First-principles data

Sc2Ga2Al (Fdd2) / r²SCAN / stiffness coefficient c11 169 GPa / stiffness coefficient c12 54.4 GPa / stiffness coefficient c13 40.7 GPa / stiffness coefficient c22 142 GPa / stiffness coefficient c23 58.6 GPa / stiffness coefficient c33 169 GPa
WMoSe3S (P3m1) / r2SCAN+rVV10 / stiffness coefficient c11 207 GPa / stiffness coefficient c12 47.6 GPa / stiffness coefficient c13 11.0 GPa / stiffness coefficient c33 48.9 GPa / stiffness coefficient c44 15.9 GPa / stiffness coefficient c14 0.0 GPa